DFT results

BaCaN12 (Pm, No. 6); r²SCAN+SOC; formation energy per atom -0.18 eV per atom
Sc2ZrZn3 (P4/mmm, No. 123); MACE-MPA-0 (machine-learned potential); formation energy per atom -0.34 eV per atom
RbAcS2 (P6_3/mmc, No. 194); optB86b-vdW; formation energy per atom -2.05 eV per atom
CrRh4 (I4/m, No. 87); WC; formation energy per atom -0.06 eV per atom
Hf3ZrTi2N6 (P-6m2, No. 187); MACE-MPA-0 (machine-learned potential); formation energy per atom -1.71 eV per atom
Ba2LaPt3Sn3 (R32); r2SCAN; formation energy per atom -0.89 eV per atom
Ag2HgZrS2TeSe (P1); r2SCAN; formation energy per atom -0.60 eV per atom
TaMo2N (Cmmm, No. 65); MS1; formation energy per atom -0.17 eV per atom